monoclinic TaNO [C2/m], -4.5% uniaxial strain along [001] / r²SCAN / energy relative to the unstrained cell: 25.10 meV/atom / uniaxial stress, positive in tension: -12.54 GPa
rhombohedral Y₆WO₁₂ [R3̄], +1.5% biaxial strain in the (11-20) plane / PET-MAD-S 1.6 (machine-learned potential) / energy relative to the unstrained cell: 4.579 meV/atom / mean in-plane stress, positive in tension: 3.566 GPa
CuAu-ordered copper indium disulfide [P4̄m2], +1% biaxial strain in the (001) plane / BEEF-vdW / energy relative to the unstrained cell: 0.887 meV/atom / mean in-plane stress, positive in tension: 0.675 GPa
monoclinic Cd₂HfO₄ [C2/m], +2.25% biaxial strain in the (001) plane / LDA / energy relative to the unstrained cell: 5.430 meV/atom / mean in-plane stress, positive in tension: 3.144 GPa
tetragonal In₄AsPSb₂ [I4̄], +2% uniaxial strain along [001] / r2SCAN+D3(BJ)-ATM / energy relative to the unstrained cell: 1.811 meV/atom / uniaxial stress, positive in tension: 0.975 GPa
NiAs-type palladium monotelluride, -2.25% uniaxial strain along [0001], other dimensions held / PET-OMat-S (machine-learned potential) / energy relative to the unstrained cell: 4.760 meV/atom / uniaxial stress, positive in tension: -3.207 GPa
rhombohedral In₃Ga₂P₃Sb₂ [R3m], +2% uniaxial strain along [1-100] / PET-OMat-S+D3(BJ) (machine-learned potential) / energy relative to the unstrained cell: 1.883 meV/atom / uniaxial stress, positive in tension: 1.132 GPa
tetragonal CdZn₂S₃ [I4̄m2], +3% biaxial strain in the (001) plane / GGA-PBEsol / energy relative to the unstrained cell: 7.805 meV/atom / mean in-plane stress, positive in tension: 2.048 GPa